DFT results

1. (101) Al7Cu2Co surface (P4/mnc, No. 128): RPBE adsorption energy of Cl by RPBE -1.59 eV, adsorption energy of OH by RPBE -1.39 eV, adsorption energy of Cl less that of OH by RPBE -0.20 eV